With PBEsol, we obtain for a (0001) film of NiCu2Al2 (about 10 Å thick (on the ordered crystal's own axes), with In for the outermost Al) an avg. NN distance rNN of 2.551 Å, a vertical height h between the lowest and highest atoms of 8.608 Å and a shortest interatomic distance between a substituted site and the remainder of the film of 2.843 Å.
With r2SCAN, we obtain for the (100) surface of MnPdP (manganese palladium phosphide) (P4/nmm, no. 129) (9.1 Å film) an avg. NN distance rNN of 2.344 Å, a distance between the top and bottom atomic planes of the slab of 7.998 Å and a shortest interatomic distance of 2.318 Å.
With r2SCAN+D3(BJ), we obtain for a freestanding sheet of HfTaTi2Se8 (hafnium tantalum titanium selenide) (Cm, no. 8) (2 layers) an avg. NN distance rNN of 2.564 Å, a vertical height h between the lowest and highest atoms of 9.367 Å and an average interlayer spacing of 6.156 Å.
With PBEsol, we obtain for a (11-20)-oriented film of PdNi intermetallic (about 8 Å thick, with Pt for the outermost Pd) an avg. NN distance rNN of 2.432 Å, a vertical height h between the lowest and highest atoms of 6.666 Å and a shortest interatomic distance between a substituted site and the remainder of the film of 2.497 Å.
With PBEsol, we obtain for a (110)-oriented film of SrMgLaIn intermetallic (about 14 Å thick, with Hg for the outermost In) an avg. NN distance rNN of 3.292 Å, a vertical height h between the lowest and highest atoms of 11.41 Å and a shortest interatomic distance between a substituted site and the remainder of the film of 3.184 Å.
Calculations on the (100) surface of Ta4MoC4 (tantalum molybdenum carbide) (I4/m, no. 87) (13.8 Å film) with r2SCAN yield an avg. NN distance rNN of 2.110 Å, a distance between the top and bottom atomic planes of the slab of 13.28 Å and a shortest interatomic distance of 1.992 Å.
Calculations on the (110) surface of Ti2Pd2InBi (I-42d) (6.6 Å film) with r2SCAN yield an avg. NN distance rNN of 2.631 Å, a distance between the top and bottom atomic planes of the slab of 4.963 Å and a shortest interatomic distance of 2.529 Å.
Calculations on a (10-10)-oriented film of Cs2LaAgI6 (cesium lanthanum silver iodide) (about 7 Å thick, with Br for the outermost I) with PBEsol yield an avg. NN distance rNN of 3.121 Å, a vertical height h between the lowest and highest atoms of 4.410 Å and a shortest interatomic distance between a substituted site and the remainder of the film of 2.764 Å.
With r2SCAN, we obtain for the (11-20) surface of AgCrTe2 (silver chromium telluride) (R-3m, no. 166) (5.9 Å film) an avg. NN distance rNN of 2.645 Å, a distance between the top and bottom atomic planes of the slab of 4.012 Å and a shortest interatomic distance of 2.564 Å.
With r2SCAN, we obtain for the (001) surface of PdAu2Sn2 intermetallic (C2/c, no. 15) (9.8 Å film) an avg. NN distance rNN of 2.755 Å, a distance between the top and bottom atomic planes of the slab of 8.307 Å and a shortest interatomic distance of 2.669 Å.
With PBEsol, we obtain for the (110) surface of pyrite-type PbO2 (Pa-3) (7.6 Å film) an avg. NN distance rNN of 2.129 Å, a distance between the top and bottom atomic planes of the slab of 7.263 Å and a shortest interatomic distance of 2.098 Å.
Calculations on the (101) surface of Y2Sc4Sn3O2 (yttrium scandium tin oxide) (I4/mmm, no. 139) (4.3 Å film) with r2SCAN yield an avg. NN distance rNN of 2.402 Å, a distance between the top and bottom atomic planes of the slab of 3.195 Å and a shortest interatomic distance of 2.134 Å.
With PBEsol, we obtain for a (100)-oriented film of LaPtAuSi2 (lanthanum platinum gold silicide) (about 11 Å thick (on the ordered crystal's own axes), with Cu for the outermost Au) an avg. NN distance rNN of 2.568 Å, a vertical height h between the lowest and highest atoms of 8.792 Å and a shortest interatomic distance between a substituted site and the remainder of the film of 2.433 Å.
Calculations on the (10-10) surface of CaAu2AgZn2 intermetallic (P-3m1, no. 164) (7.7 Å film) with r2SCAN yield an avg. NN distance rNN of 2.652 Å, a distance between the top and bottom atomic planes of the slab of 6.255 Å and a shortest interatomic distance of 2.539 Å.
Calculations on a (10-11) film of Ba2Sr7 (about 10 Å thick ({811} on the underlying cubic axes), with Y for the outermost Sr) with PBEsol yield an avg. NN distance rNN of 3.824 Å, a vertical height h between the lowest and highest atoms of 8.121 Å and a shortest interatomic distance between a substituted site and the remainder of the film of 3.444 Å.
With HSE06, we obtain for the Ba2CdB2O6(100) surface (C2/m, no. 12) (12.7 Å film) an avg. NN distance rNN of 1.709 Å, a distance between the top and bottom atomic planes of the slab of 12.26 Å and a shortest interatomic distance of 1.341 Å.
With r2SCAN, we obtain for the LaNiSiN(100) surface (P4/nmm, no. 129) (9.5 Å film) an avg. NN distance rNN of 2.055 Å, a distance between the top and bottom atomic planes of the slab of 7.801 Å and a shortest interatomic distance of 1.751 Å.
Calculations on the (110) surface of TaMnFeSn intermetallic (F-43m, no. 216) (12.9 Å film) with r2SCAN yield an avg. NN distance rNN of 2.611 Å, a distance between the top and bottom atomic planes of the slab of 12.10 Å and a shortest interatomic distance of 2.524 Å.
With r2SCAN, we obtain for the (110) surface of Pd8ZnIn2 (C2/m) (11.7 Å film) an avg. NN distance rNN of 2.659 Å, a distance between the top and bottom atomic planes of the slab of 11.05 Å and a shortest interatomic distance of 2.583 Å.
Calculations on the (101) surface of Ta4PtNi intermetallic (P4/mcc, no. 124) (7.8 Å film) with r2SCAN yield an avg. NN distance rNN of 2.546 Å, a distance between the top and bottom atomic planes of the slab of 6.321 Å and a shortest interatomic distance of 2.410 Å.
Calculations on the (110) surface of Zr2NbIn intermetallic (P4/mmm, no. 123) (5.0 Å film) with r2SCAN yield an avg. NN distance rNN of 2.832 Å, a distance between the top and bottom atomic planes of the slab of 2.713 Å and a shortest interatomic distance of 2.747 Å.
Calculations on the (010) surface of HfTiSi (hafnium titanium silicide) (Pnma, no. 62) (5.5 Å film) with r2SCAN yield an avg. NN distance rNN of 2.618 Å, a distance between the top and bottom atomic planes of the slab of 3.860 Å and a shortest interatomic distance of 2.580 Å.
With r2SCAN, we obtain for the (110) surface of ScPtNiSn intermetallic (F-43m, no. 216) (4.5 Å film) an avg. NN distance rNN of 2.567 Å, a distance between the top and bottom atomic planes of the slab of 2.467 Å and a shortest interatomic distance of 2.454 Å.
Calculations on the (100) surface of NbW2Mo8 intermetallic (C2/m, no. 12) (11.2 Å film) with r2SCAN yield an avg. NN distance rNN of 2.584 Å, a distance between the top and bottom atomic planes of the slab of 10.31 Å and a shortest interatomic distance of 2.416 Å.